First-principles data

* α-cristobalite SiO2(101) with 4.9 Si-CH3 per nm², recoil ejection of Si(CH3) from the surface, kick along the outward normal to the group Si(CH3) as a whole, which has 3 Si-O bonds to the surface and whose Si lies 2.42 Å below the highest atom, 1.63 nm² cell at 0 K, one trajectory after a recoil of 27.35 eV: r²SCAN molecular dynamics change in potential energy ΔU at t = 4.89 fs 2.94 eV, change in potential energy ΔU at t = 9.84 fs 7.69 eV, change in potential energy ΔU at t = 15.82 fs 12.05 eV, change in potential energy ΔU at t = 23.05 fs 14.56 eV, change in potential energy ΔU at t = 31.38 fs 15.90 eV, change in potential energy ΔU at t = 220.41 fs 16.02 eV
* rearranged form of bare monoclinic HfO2(001), then modified (O replaced by S: 0.9 per nm²), recoil ejection of Hf from the surface, kick along the outward normal to the Hf atom, which has 5 Hf-O and 1 Hf-S bonds to the surface and lies 0.88 Å below the highest atom, 1.06 nm² cell at 0 K, one trajectory after a recoil of 15.38 eV: r²SCAN molecular dynamics (remark: may be off, as the trajectory didn't conserve energy well) change in potential energy ΔU at t = 14.25 fs 1.50 eV, change in potential energy ΔU at t = 26.31 fs 2.93 eV, change in potential energy ΔU at t = 42.06 fs 4.58 eV, change in potential energy ΔU at t = 59.28 fs 6.23 eV, change in potential energy ΔU at t = 74.28 fs 8.10 eV, change in potential energy ΔU at t = 100.18 fs 10.74 eV
* bromine-terminated silicon (100) in the 2×1 reconstruction (one Br at each end of every dimer), one impact of a neutral 25 eV Xe atom, vertical incidence, aimed 0.1 Å from the highest Si, line passing 0.77 Å from an Br at z = +2.1 Å and 0.10 Å from an Si at z = 0 (z up from the top), slab 0 K, depth below the host's top atom, negative above: r²SCAN molecular dynamics (remark: one trajectory, not a mean) change in potential energy ΔU at t = 66.7 fs 3.80 eV, change in potential energy ΔU at t = 94.6 fs 6.18 eV, change in potential energy ΔU at t = 219.3 fs 14.86 eV, change in potential energy ΔU at t = 345.3 fs 13.96 eV, change in potential energy ΔU at t = 513.3 fs 11.73 eV, change in potential energy ΔU at t = 633.3 fs 9.84 eV
* rearranged NH₂/NH-functionalized a-Si₃N₄ surface, one impact of a neutral 25 eV H atom, normally incident, aim offset 0.1 Å from the highest Si atom, line passing H (0.7 Å above the top) at 0.60 Å and N (at the top) at 0.66 Å, slab 0 K, depth origin at the host's highest atom, increasing downward, negative above: r²SCAN molecular dynamics (remark: one trajectory, not a mean; a learned potential made the glass) change in potential energy ΔU at t = 22.2 fs 2.98 eV, change in potential energy ΔU at t = 63.2 fs 3.21 eV, change in potential energy ΔU at t = 103.6 fs 2.22 eV